Calculated properties

[HSE] sapphire (alumina), zirconium-on-aluminum substitution (ZrAl), charge 0, spin 1/2, about C1 symmetry, nucleus: O with 3 Al at 1.82 to 1.94 Å and 1 Zr at 2.09 Å, 2.09 Å from the atom with the most spin: isotropic ¹⁷O hyperfine coupling a = 0.04 MHz, axial ¹⁷O hyperfine coupling b (A∥ = a + 2b) = -5.30 MHz, quadrupole coupling eQVzz/h of ¹⁷O = -2.70 MHz, field-gradient asymmetry η = 0.79, net spin on the atom (in its Voronoi cell) = 0.062 electrons, net p spin on the atom (in its PAW sphere) = 0.013 electrons
[HSE] cubic indium oxide, manganese-on-indium substitution (MnIn), charge +1, spin 3/2, on the In site with 6 O at a mean 2.18 Å, about S6 symmetry, nucleus: O with 4 In at 2.12 to 2.24 Å, 4.06 Å from the atom with the most spin, mean of 6 alike: isotropic ¹⁷O hyperfine coupling a = -1.02 MHz, axial ¹⁷O hyperfine coupling b (A∥ = a + 2b) = -0.28 MHz, quadrupole coupling eQVzz/h of ¹⁷O = -1.37 MHz, field-gradient asymmetry η = 0.64, net spin on the atom (in its Voronoi cell) = 0.005 electrons, net p spin on the atom (in its PAW sphere) = 0.004 electrons
[DD-PBE0 on HSE06 geometries] α-quartz silica (P3221), phosphorus-on-oxygen substitution (PO), charge +1, spin 1, about C1 symmetry, nucleus: O with 2 Si at 1.61 to 1.62 Å, 3.25 Å from the atom with the most spin (remark: the ground state is unsure): isotropic ¹⁷O hyperfine coupling a = -5.46 MHz, axial ¹⁷O hyperfine coupling b (A∥ = a + 2b) = -1.32 MHz, quadrupole coupling eQVzz/h of ¹⁷O = -5.44 MHz, net spin on the atom (in its Voronoi cell) = 0.024 electrons
[HSE] HfSiO4 (I41/amd), vacancy of O next to interstitial H, charge 0, spin 1/2, about Cs symmetry, nucleus: O with 1 Si at 1.62 Å and 2 Hf at 2.10 to 2.24 Å, 4.41 Å from the atom with the most spin, mean of 2 alike (remark: this charge is never the stable one): isotropic ¹⁷O hyperfine coupling a = -22.1 MHz, axial ¹⁷O hyperfine coupling b (A∥ = a + 2b) = -2.50 MHz, quadrupole coupling eQVzz/h of ¹⁷O = 2.62 MHz, field-gradient asymmetry η = 0.83, net spin on the atom (in its Voronoi cell) = 0.017 electrons, net s spin on the atom (in its PAW sphere) = 0.002 electrons
[DD-PBE0 on HSE06 geometries] InGaZnO4 (IGZO) (P2/m), zinc antisite on the gallium site (ZnGa), Ga and Zn ordered in rows, charge 0, spin 1/2, about Cs symmetry, nucleus: O with 3 Zn at 1.98 to 1.99 Å and 1 Ga at 2.00 Å, 2.62 Å from the atom with the most spin: isotropic ¹⁷O hyperfine coupling a = -10.8 MHz, axial ¹⁷O hyperfine coupling b (A∥ = a + 2b) = -14.5 MHz, quadrupole coupling eQVzz/h of ¹⁷O = -2.03 MHz, net spin on the atom (in its Voronoi cell) = 0.082 electrons
[r²SCAN on HSE06 geometries] sinoite (disilicon dinitride oxide), oxygen–silicon divacancy (VO–VSi), charge -1, spin 1/2, about C1 symmetry, nucleus: O with 2 Si at 1.61 to 1.63 Å, 2.79 Å from the atom with the most spin (remark: in a test radical the isotropic part was over 25% off the all-electron value): isotropic ¹⁷O hyperfine coupling a = 3.48 MHz, axial ¹⁷O hyperfine coupling b (A∥ = a + 2b) = -0.23 MHz
[DD-PBE0 on HSE06 geometries] monoclinic HfO2 (P21/c), N on O's site next to N on O's site, charge +2, spin 1, on the O site with 3 Hf at a mean 2.08 Å and the O site with 3 Hf at a mean 2.08 Å, about C1 symmetry, nucleus: O with 4 Hf at 2.15 to 2.25 Å, 2.84 Å from the atom with the most spin: isotropic ¹⁷O hyperfine coupling a = -2.18 MHz, axial ¹⁷O hyperfine coupling b (A∥ = a + 2b) = -1.78 MHz, net spin on the atom (in its Voronoi cell) = 0.023 electrons
[DD-PBE0 on HSE06 geometries] A-type lanthanum oxide, lanthanum–oxygen divacancy (VLa–VO), charge -2, spin 1/2, on the O site with 4 La at a mean 2.39 Å, about Cs symmetry, nucleus: O with 6 La at 2.61 to 2.81 Å, 6.52 Å from the atom with the most spin, mean of 2 alike: isotropic ¹⁷O hyperfine coupling a = -7.73 MHz, axial ¹⁷O hyperfine coupling b (A∥ = a + 2b) = -1.12 MHz, quadrupole coupling eQVzz/h of ¹⁷O = 0.51 MHz, net spin on the atom (in its Voronoi cell) = 0.009 electrons